{"compound": "TaPbSeS", "space_group": "P31m, no. 157", "method": "MS2", "remark": "doubtful: it includes the strain energy of another functional's geometry", "alloy formation enthalpy from the P-6m2 parent compounds TaPbSe2 and TaPbS2 [meV/atom]": 0.241}